Computed values

r²SCAN gives an interstitial F atom (F_i) in cubic La2O3 [No. 206] (remark: the guest may have taken a host atom's site) a Bader charge of the F atom (defect charge +1) of -0.83 e. LAK predicts that extra F atom at an interstitial site in an Ru(0001)/a-Al2O3/Ru(0001) sandwich (3.5 Å into the electrode, measured from interface 2, 10.5×10¹³/cm²) (remark: one site in one model) has a Bader charge of the F atom of -0.71 e.